DFT results

Formula & Theory & Remark & Calculated gap with tail states [eV] \\
\hline
Al$_{0.53}$Sr$_{0.3}$Si$_{0.17}$O$_{1.435}$ glass & HSE06 & a learned potential made the glass & 5.132 \\
Si$_{0.89}$Sc$_{0.11}$O$_{1.94}$ glass & r²SCAN & a learned potential made the glass & 4.843 \\
Si$_{0.76}$Ta$_{0.19}$Ti$_{0.05}$O$_{2.1}$ glass & r²SCAN & a learned potential made the glass & 4.179 \\
amorphous La52Si48 oxide & HSE06 & a learned potential made the glass & 5.816 \\
amorphous Si54Sr31Ti8Ta7 oxide & HSE06 & a learned potential made the glass & 4.772 \\
silicon tantalum aluminum oxynitride glass (Ta/(Si+Ta+Al) = 0.32, Al/(Si+Ta+Al) = 0.17, N/(N+O) = 0.35) & r²SCAN & a learned potential made the glass & 2.333 \\
amorphous Si66Ta24Sc10 oxide & HSE06 & a learned potential made the glass & 5.053 \\
silicon scandium oxynitride glass (Sc/(Si+Sc) = 0.05, N/(N+O) = 0.08) & r²SCAN & a learned potential made the glass & 3.358 \\
amorphous Si45Y39Ta16 oxynitride with 25% N & HSE06 & a learned potential made the glass & 4.067 \\